According to PBE+D3(BJ), In substituting for Mg (site 2 of 3) in MgSnO2 (space group Pm) (1 in 6) has a ΔE_sub of 3.54 eV.

At the GGA-PBE level, Ga on the Al site in RuCuAl (space group F-43m, no. 216) (1 in 8) shows a ΔE_sub of 0.36 eV.

According to GGA-PBE, Sb on the As site in famatinite-type Cu₃AsSe₄ (1 in 4) (remark: doubtful: it includes the strain energy of another functional's geometry) has a ΔE_sub of -0.31 eV.

According to GGA-PBEsol, Bi substituting for Se (site 3 of 5) in TeSe5 (space group P1) (1 in 25) has a ΔE_sub of -0.18 eV.

At the PET-OMat-S (machine-learned potential) level, Te on the Sb site in Li₂AgSb (space group Cmcm, no. 63) (1 in 8) shows a ΔE_sub of -0.52 eV.

At the MACE-MPA-0 (machine-learned potential) level, C on the N site in wurtzite BN (1 in 18) shows a ΔE_sub of 2.92 eV.

At the GGA-PBE level, Ga on the Si site in CoNi₃Si₈ (space group Pm-3m, no. 221) (1 in 16) (remark: doubtful) shows a ΔE_sub of 0.03 eV.

According to DFT-LDA, Se substituting for I in paraelectric SbSI (space group Pnma) (1 in 8) (remark: doubtful: it includes the strain energy of another functional's geometry) has a ΔE_sub of 1.95 eV.

At the r2SCAN meta-GGA level, Sn on the In site in ScInAl₂N₄ (space group I-4, no. 82) (1 in 4) shows a ΔE_sub of 1.86 eV.

At the GGA-PBE level, In on the Ge site (site 7 of 8) in SnGe₄Si (space group P3m1, no. 156) (1 in 24) (remark: doubtful) shows a ΔE_sub of 0.36 eV.

At the PET-MAD-S 1.6 (machine-learned potential) level, Si substituting for Al (next to 1 Bi and 3 Sb) in Al3GaSb3Bi (space group Pmm2) (1 in 12) shows a ΔE_sub of 0.98 eV.

According to GGA-PBE, I on the S site (next to 3 Mo) in W₃MoS₂Se₆ (space group P3m1, no. 156) (1 in 6) (remark: doubtful: it includes the strain energy of another functional's geometry) has a ΔE_sub of 1.84 eV.

According to MACE-MPA-0 (machine-learned potential), Si substituting for In in hexagonal InGaO3 (space group P63/mmc) (1 in 6) has a ΔE_sub of -1.49 eV.

At the GGA-PBEsol level, Ge on the As site in SrCuNiAs₂ (space group I-4m2, no. 119) (1 in 10) shows a ΔE_sub of 0.22 eV.

At the MACE-MPA-0+D3(BJ) (machine-learned potential) level, In on the Sn site in SnS₂ (space group I4₁/amd, no. 141) (1 in 8) shows a ΔE_sub of 0.30 eV.

At the PBE+D3(BJ) level, Sb on the Te site in Sn₂S₃Te (space group P3m1, no. 156) (1 in 4) shows a ΔE_sub of 0.43 eV.